DFT results

Compound & System & Theory & Remark & O 1s XPS shift due to initial-state effects, measured from the substrate's own peak [eV] \\
\hline
hydroxyl-covered monoclinic HfO2(-111) with OH densities of 2.3 nm⁻² (terminal) and 2.3 nm⁻² (bridging) & surface O atom (bonded to H, O and Hf; donating an H bond to F; 0.2 Å below the adsorbate-free surface's top heavy atom) beside reacted XeF2 (split into Xe (on Hf) and 2 × F (on Hf)), coverage 0.76 per nm² & r²SCAN ΔSCF on r²SCAN+rVV10 geometries & its lab check passed, but had no case like this; other products may be lower & 3.24 \\
chlorine-terminated (101) surface of α-cristobalite SiO2 with 4.9 Cl atoms/nm² & O atom (bonded to Si and Cl of the surface) of reacted atomic O (turned into ClO (with Cl from the slab, on Si)), coverage 0.61 per nm² & r²SCAN ΔSCF on r²SCAN+rVV10 geometries & its lab check passed, but had no case like this; other products may be lower & 1.07 \\